Calculated properties

| crystal | symmetry | theory | exciton radius in the hydrogenic Wannier-Mott model [angstrom] | exciton binding energy in the hydrogenic Wannier model [eV] |
|---|---|---|---|---|
| BaGa₃SCl₃ | Pm-3m | the Wannier-Mott model (on r2SCAN's masses and permittivity) | 24.1 | 0.043 |
| Ag₂Te (silver telluride) | P2₁/c | the Wannier-Mott model (on r2SCAN's masses and permittivity) | 75.0 | 0.009 |